{"formula": "cubic Fe3Ge", "sg": "Pm-3m", "xc": "r2SCAN-L", "total magnetic moment per atom [μB per atom]": 1.71, "experimental value": "saturation moment per atom = 1.65 μB (cubic)"}
{"formula": "(110)-oriented cubic Ba2PoMnO6 surface", "sg": "Fm-3m", "case": "11.6 Å film", "xc": "vdW-DF-C09", "remark": "not the ground state", "total magnetic moment per atom [μB per atom]": 0.30}
{"formula": "monoclinic Sb2CrS6", "sg": "C2/m", "case": "two-dimensional (2D) nanosheet, 1 layer", "xc": "rVV10", "total magnetic moment per atom [μB per atom]": 0.22}
{"formula": "ZnMoF6", "sg": "R-3", "case": "(11-20) surface, 5.2 Å film", "xc": "PBEsol", "total magnetic moment per atom [μB per atom]": 0.25}